DFT results

Calculations on perovskite SrHfO3 with 1 Bi for Sr and 1 Na for Sr in 8 formula units (lowest arrangement found, stress-free, space group P1, pseudocubic axes a ≤ b ≤ c) with r²SCAN+rVV10 (remark: not checked against measurements; functionals give different space groups; the cell is polar, so this may be a frozen ferroelectric's response; includes local shifts around the defects) yield a formal-charge ionic polarization of 7.7 μC/cm².
With DFT-PBEsol, we obtain for Sb-doped rutile TiO2 (4 Sb on Ti sites and 1 Ti vacancy per 12 formula units) (lowest arrangement found, stress-free, space group Pmm2, the ideal rutile cell's axes a ≤ b) (remark: not checked against measurements; the rutile cell can't hold a distortion that may lower it; the cell is polar, so this may be a frozen ferroelectric's response; its symmetry isn't settled; undoped rutile TiO2 comes out much too soft; includes local shifts around the defects) a formal-charge ionic polarization of 8.3 μC/cm².
Calculations on La-doped rutile TiO2 with 2 La replacing Ti and 1 O vacancy per 8 formula units (most stable candidate in the search, (101) layer of P1 symmetry locked in plane to the SnO2 lattice, rutile prototype axes) with DFT-PBEsol (remark: not checked against measurements; the rutile cell is probably only metastable; the rutile cell is partly reconstructed; for one orientation of the dopants; the film keeps a shear from its dopants' order; undoped rutile TiO2 comes out much too soft; includes local shifts around the defects) yield a formal-charge ionic polarization of 10.6 μC/cm².
With r²SCAN+rVV10, we obtain for a rutile cell of 16 TiO2 formula units with substitution of 1 Dy for Ti and 1 F for O (most stable configuration found, cell and ions fully relaxed, Cm symmetry, ideal rutile axes (a ≤ b)) (remark: not checked against measurements; the rutile cell can't hold a distortion that may lower it; the cell is polar, so this may be a frozen ferroelectric's response; undoped rutile TiO2 comes out much too soft; includes local shifts around the defects) a formal-charge ionic polarization of 9.0 μC/cm².